the deposition reaction RhH(PF3)4 + 2 O2 → Rh + 4 POF3 + 1/2 H2 (solid Rh, all other species gaseous) was studied in CCSD(T) with measured sublimation enthalpies, where its change in enthalpy on reaction, ΔH, at 298 K equals -10.64 eV.
a shorted capacitor of tetragonal (P4mm) PbTiO3 (001) between SrO-ended SrRuO3(001) electrodes (17 cation planes thick, ending in TiO2, cubic perovskite SrRuO3 strained to fit the film, abrupt single-domain model, with Zr in place of all the outermost cations at its top interface, polarized toward the top interface) was studied in LDA on r2SCAN+rVV10 geometries (remark: not checked against measurements; sensitive to spin; a band edge is near the Fermi level in r2SCAN+rVV10, so carriers may spill into the film), where its out-of-plane internal field E_int in the film (positive if parallel to the polarization) equals -4.3 MV/cm.
Within DFT-PBEsol, wurtzite Al0.67Sc0.33N with In on 16.7% of the cation sites (stress-free, one quasi-random Al24Sc16In8N48 cell) is found to have a c-axis longitudinal acoustic velocity with piezoelectric stiffening of 7.49 km s⁻¹.
Within DFT-r2SCAN, MoP (molybdenum phosphide) in P-6m2 (r²SCAN geometry) is found to have an average Fermi velocity of 7.05 ×10⁵ m/s.